Computed values

transition-state theory on optB88-vdW//r2SCAN+rVV10 run on methylated a-SiO2 representing SiOCH, with surface densities of 2.8 nm⁻² for Si-CH3 and 1.4 nm⁻² for OH, reaction OH* + CF3C2H4SH → C3H4F3S* + H2O, 1.45 nm² cell, gas at 10 Pa (remark: r2SCAN+rVV10 missed its lab check on sticking probabilities; one patch of a glass that a learned potential made; the slab may have a lower form) finished: k_B T² d ln k/dT for the reaction from the adsorbed state at 250 °C = 1.71 eV, log10 of the first-order rate constant for reaction of the adsorbed species, in s⁻¹, at 250 °C = -4.7, log10 of the rate constant of the reverse reaction in s⁻¹ at 250 °C = 2.8, log10 of the reaction probability at 250 °C = -14.4
transition-state theory on r2SCAN+rVV10 run on clean ruthenium (0001) surface, reaction HfI4 → HfI4* (between the inhibitors) at a full inhibitor layer of ethanol (bound by EtOH → C2H5O* + ½ H2; 5.7 per nm²), less one molecule per cell,, 1.57 nm² cell, gas at 10 Pa (remark: not checked against measurements; from a constrained structure, not a true saddle; the inhibitors move aside, over an unknown barrier; the top may be a constrained point on the way into the layer; with estimated vibrations) finished: k_B T² d ln k/dT for the reaction from the adsorbed state at 250 °C = 0.01 eV, log10 of the first-order pre-exponential factor for reaction of the adsorbed species in s⁻¹ at 250 °C = 12.1, log10 of the first-order rate constant for reaction of the adsorbed species, in s⁻¹, at 250 °C = 11.9, log10 of the rate constant of the reverse reaction in s⁻¹ at 250 °C = -18.4, log10 of the reaction probability at 250 °C = -2.3
transition-state theory on HSE06-D3(BJ)//r2SCAN+rVV10 run on amorphous HfO2 with 6.7 OH/nm², reaction O-H* + Si(nPr)(OMe)3 → O-Si(nPr)(OMe)2* + MeOH (Si(nPr)(OMe)3 = trimethoxy(propyl)silane), 1.19 nm² cell, gas at 10 Pa (remark: r2SCAN+rVV10 missed its lab check on sticking probabilities; one patch of a glass that a learned potential made) finished: k_B T² d ln k/dT for the reaction from the adsorbed state at 250 °C = 0.72 eV, log10 of the first-order rate constant for reaction of the adsorbed species, in s⁻¹, at 250 °C = 3.9, log10 of the reaction probability at 250 °C = -2.2
transition-state theory on r2SCAN+rVV10 run on hydroxylated monoclinic ZrO2(-111) facet bearing 4.5 bridging OH groups per square nanometer, reaction [C4H9O]* + Ru(tmm)(CO)3 → [C4H9O]Ru(tmm)(CO)2* + CO (Ru(tmm)(CO)3 = tricarbonyl(trimethylenemethane)ruthenium) at a full inhibitor layer of butanal (bound by butanal + H* → C4H9O*; 3.0 per nm²), 1.33 nm² cell, gas at 10 Pa (remark: not checked against measurements; an unconfirmed saddle; with estimated vibrations) finished: k_B T² d ln k/dT for the reaction from the adsorbed state at 250 °C = 2.05 eV, log10 of the first-order pre-exponential factor for reaction of the adsorbed species in s⁻¹ at 250 °C = 13.2, log10 of the first-order rate constant for reaction of the adsorbed species, in s⁻¹, at 250 °C = -6.5, log10 of the rate constant of the reverse reaction in s⁻¹ at 250 °C = 12.6, log10 of the reaction probability at 250 °C = -19.4
transition-state theory on r2SCAN+rVV10 run on amorphous Ta2O5 with 4.7 OH/nm², reaction C4H12NOSi* + H2 → C4H13NOSi + H* at a full inhibitor layer of bis(dimethylamino)dimethylsilane (bound by SiMe2(NMe2)2 + H* → SiC4H12N* + C2H7N; 3.1 per nm²), 1.27 nm² cell, gas at 10 Pa (remark: this method missed its lab check on layers' densities and losses; an unconfirmed saddle; one patch of a glass that a learned potential made; the slab has a lower form; with estimated vibrations) finished: k_B T² d ln k/dT for the reaction from the adsorbed state at 250 °C = 1.72 eV, log10 of the first-order pre-exponential factor for reaction of the adsorbed species in s⁻¹ at 250 °C = 10.3, log10 of the first-order rate constant for reaction of the adsorbed species, in s⁻¹, at 250 °C = -6.2, log10 of the rate constant of the reverse reaction in s⁻¹ at 250 °C = 11.8, log10 of the reaction probability at 250 °C = -18.4
transition-state theory on r2SCAN+rVV10 run on Si0.5Ge0.5(100)-(2×1):H (1 H per dimer atom), reaction Si-H* + HfCl4 → Si-Cl* + HfHCl3, 1.22 nm² cell, gas at 10 Pa (remark: this method missed its lab check on sticking probabilities; one random arrangement of the alloy) finished: k_B T² d ln k/dT for the reaction from the adsorbed state at 250 °C = 1.14 eV, log10 of the first-order pre-exponential factor for reaction of the adsorbed species in s⁻¹ at 250 °C = 12.0, log10 of the first-order rate constant for reaction of the adsorbed species, in s⁻¹, at 250 °C = 1.1, log10 of the rate constant of the reverse reaction in s⁻¹ at 250 °C = 11.0, log10 of the reaction probability at 250 °C = -11.3
transition-state theory on optB88-vdW//r2SCAN+rVV10 run on amorphous MoO3 with 4.1 OH per nm² (a model of molybdenum's native oxide), carrying the product of O-H* + MoO2Cl2 → O-MoO2Cl* + HCl, reaction MoO2Cl* + H2 → MoHO2* + HCl, 1.46 nm² cell, gas at 10 Pa (remark: not checked against measurements; an approximate top, which may be no true saddle; one patch of a glass that a learned potential made; the precursor's own reaction is doubtful; with estimated vibrations) finished: k_B T² d ln k/dT for the reaction from the adsorbed state at 250 °C = 1.29 eV, log10 of the first-order rate constant for reaction of the adsorbed species, in s⁻¹, at 250 °C = -3.1, log10 of the rate constant of the reverse reaction in s⁻¹ at 250 °C = 9.6, log10 of the reaction probability at 250 °C = -15.0
transition-state theory on ωB97M-V//r2SCAN+rVV10 run on amorphous Al2O3 with 7.2 OH/nm², reaction O-H* + Ru(C6H6)(chd) → O-Ru(C6H6)(chd·H)* (Ru(C6H6)(chd) = (benzene)(1,3-cyclohexadiene)ruthenium), 1.11 nm² cell, gas at 10 Pa (remark: r2SCAN+rVV10 missed its lab check on sticking probabilities; a lower path may exist; includes a surface proton's move; one patch of a glass that a learned potential made; other bonds change too; the slab has a lower form) finished: k_B T² d ln k/dT for the reaction from the adsorbed state at 250 °C = 0.86 eV, log10 of the first-order rate constant for reaction of the adsorbed species, in s⁻¹, at 250 °C = 2.9, lg(r_f / s⁻¹) per site, reverse reaction excluded, T = 250 °C = -1.2
transition-state theory on rev-vdW-DF2//r2SCAN+rVV10 run on bare TiN(100) surface, reaction [C6H5S]* + Ru(tmm)(CO)3 → [C6H5S]Ru(tmm)(CO)2* + CO (Ru(tmm)(CO)3 = tricarbonyl(trimethylenemethane)ruthenium) at a full inhibitor layer of benzenethiol (bound by PhSH → C6H5S* + ½ H2; 2.8 per nm²), 1.78 nm² cell, gas at 10 Pa (remark: not checked against measurements; a higher saddle may lie on the way; a spectator ligand has slipped on or left its metal; an unconfirmed saddle; its electronic state is in doubt; with estimated vibrations) finished: k_B T² d ln k/dT for the reaction from the adsorbed state at 250 °C = 1.46 eV, log10 of the first-order rate constant for reaction of the adsorbed species, in s⁻¹, at 250 °C = -2.8
transition-state theory on r2SCAN+rVV10 run on amorphous Si3N4 with 4.3 NH2 and 4.3 NH per nm², reaction MoF6 → MoF5* + F* (opening one of the surface's Si-N bonds), 1.16 nm² cell, gas at 10 Pa (remark: this method missed its lab check on sticking probabilities; its edge-sharing tetrahedra may be unusually reactive; one patch of a glass that a learned potential made; the slab has a lower form; with estimated vibrations) finished: k_B T² d ln k/dT for the reaction from the adsorbed state at 250 °C = 0.57 eV, log10 of the first-order pre-exponential factor for reaction of the adsorbed species in s⁻¹ at 250 °C = 13.0, log10 of the first-order rate constant for reaction of the adsorbed species, in s⁻¹, at 250 °C = 7.6, log10 of the rate constant of the reverse reaction in s⁻¹ at 250 °C = 1.0, lg(r_f / s⁻¹) per site, reverse reaction excluded, T = 250 °C = 4.1
transition-state theory on rev-vdW-DF2//r2SCAN+rVV10 run on clean molybdenum (110) surface, reaction AcOH → C2H3O* + O* + H* (in which further bonds part too; AcOH = acetic acid), 1.12 nm² cell, gas at 10 Pa (remark: this method missed its lab check on sticking probabilities; the adsorbed molecule has a nearly broken bond) finished: k_B T² d ln k/dT for the reaction from the adsorbed state at 250 °C = 0.32 eV, log10 of the first-order rate constant for reaction of the adsorbed species, in s⁻¹, at 250 °C = 10.1
transition-state theory on optB88-vdW//r2SCAN+rVV10 run on clean tungsten (110) surface, reaction HfCl4 → HfCl3* + Cl* at a full inhibitor layer of 3-hexyne (bound by hexyne → C6H9* + ½ H2; 3.4 per nm²), 1.48 nm² cell, gas at 10 Pa (remark: not checked against measurements; the top may be a constrained point on the way into the layer; with estimated vibrations) finished: k_B T² d ln k/dT for the reaction from the adsorbed state at 250 °C = 1.67 eV, log10 of the first-order rate constant for reaction of the adsorbed species, in s⁻¹, at 250 °C = -4.9, log10 of the rate constant of the reverse reaction in s⁻¹ at 250 °C = 9.8, lg(r_f / s⁻¹) per site, reverse reaction excluded, T = 250 °C = -12.7
transition-state theory on HSE06-D3(BJ)//r2SCAN+rVV10 run on Si(100) (2×1) reconstructed surface with every dimer atom capped by one Cl, reaction Cl* + GeH4 → H* + GeH3Cl, 1.18 nm² cell, gas at 10 Pa (remark: r2SCAN+rVV10 missed its lab check on sticking probabilities) finished: k_B T² d ln k/dT for the reaction from the adsorbed state at 250 °C = 1.58 eV, log10 of the first-order rate constant for reaction of the adsorbed species, in s⁻¹, at 250 °C = -4.2, log10 of the rate constant of the reverse reaction in s⁻¹ at 250 °C = 1.3, log10 of the reaction probability at 250 °C = -16.8
transition-state theory on rev-vdW-DF2//r2SCAN+rVV10 run on Cu2O(100) with 5.6 bridging OH per nm² (a model of copper's native oxide), reaction O-H* + HfCp(OMe)3 → O-Hf(C5H5)(OMe)2* + MeOH (HfCp(OMe)3 = (cyclopentadienyl)trimethoxohafnium), 1.43 nm² cell, gas at 10 Pa (remark: this method missed its lab check on sticking probabilities) finished: k_B T² d ln k/dT for the reaction from the adsorbed state at 250 °C = 0.06 eV, log10 of the first-order rate constant for reaction of the adsorbed species, in s⁻¹, at 250 °C = 12.8, log10 of the rate constant of the reverse reaction in s⁻¹ at 250 °C = 9.7, log10 of the reaction probability at 250 °C = -0.9
transition-state theory on optB88-vdW//r2SCAN+rVV10 run on bare Cu(111), reaction [C2H3O2]* + Hf(NMe2)4 → NMe2* + [C2H3O2]Hf(NMe2)3* (Hf(NMe2)4 = tetrakis(dimethylamido)hafnium) at a full inhibitor layer of acetic acid (bound by AcOH → C2H3O2* + ½ H2; 6.7 per nm²), less one molecule per cell,, 1.48 nm² cell, gas at 10 Pa (remark: not checked against measurements; from a constrained structure, not a true saddle; the top may be a constrained point on the way into the layer; with estimated vibrations) finished: k_B T² d ln k/dT for the reaction from the adsorbed state at 250 °C = 0.46 eV, log10 of the first-order rate constant for reaction of the adsorbed species, in s⁻¹, at 250 °C = 5.5, log10 of the rate constant of the reverse reaction in s⁻¹ at 250 °C = 9.1, lg(r_f / s⁻¹) per site, reverse reaction excluded, T = 250 °C = -1.2